First-principles data

With DFT-r2SCAN, we obtain for Pd₆LuNaO₈ [Pm-3] (after r2SCAN structural relaxation) (remark: it has a gap, or nearly one, in some functional, so may be no metal) a v_F (Fermi-surface average) of 2.01 ×10⁵ m/s. Calculations on the isolated neutral K–Ca diatomic system (for the lowest-energy unrestricted determinant found) with scalar-relativistic r²SCAN yield a S² expectation value at an internuclear distance of 0.2 Å of 3.75, a S² expectation value at an internuclear distance of 0.25 Å of 3.75, a S² expectation value at an internuclear distance of 0.3 Å of 0.75, a S² expectation value at an internuclear distance of 0.35 Å of 0.75, a S² expectation value at an internuclear distance of 0.4 Å of 0.75 and a S² expectation value at an internuclear distance of 0.45 Å of 1.00. Calculations on CHC(C)NCHC(ads) on Ni(111) with rev-vdW-DF2 yield a net QTAIM charge on the adsorbate of -1.14 e, a ΔΦ upon adsorption (1 adsorbate per 0.85 nm²) of -0.17 eV and a top harmonic vibrational frequency of the adsorbed species of 3000 cm-1. With r²SCAN+rVV10, we obtain for Al(CH3)3 on a clean Nb(110) slab (coverage 0.81 × 10¹⁴ cm⁻², molecular state) (remark: at best metastable, as a reacted form is lower in r2SCAN+rVV10) a deformation energy of the substrate of 0.30 eV, an E(adsorbate in adsorbed geometry) − E(relaxed free adsorbate) of 3.45 eV, an interaction term of the adsorption energy, with adsorbate and surface in their deformed geometries of -6.18 eV and an E_c^nl contribution to E_ads of -0.55 eV.